[DFT-r2SCAN] witherite (BaCO3) in Pnma, orthorhombic, (100) surface plane, CO3-terminated, with 2 Ba beneath: occupied surface-state level above the bulk VBM = 0.44 eV, tensile surface stress τ averaged over in-plane directions = 0.1 N/m